Simulation summary

Q: What does transition-state theory on rev-vdW-DF2//r2SCAN+rVV10 give for bis(ethylcyclopentadienyl)ruthenium adsorbed on a full inhibitor layer of acetic acid (bound by AcOH + OH* → C2H3O2* + H2O; 3.4 per nm²), less one molecule per cell, on amorphous SiO$_2$ with 4.1×10¹⁴ OH/cm² (1.45 nm² cell) (remark: not checked against measurements; one patch of a glass that a learned potential made; the slab has a lower form; with estimated vibrations)?
A: The activation energy of non-dissociative desorption at 250 °C (Arrhenius) is 0.58 eV, the 150 °C rate constant for desorption as the intact molecule, as log10(k/s⁻¹) is 11.3 and the 250 °C rate constant for desorption as the intact molecule, as log10(k/s⁻¹) is 12.7.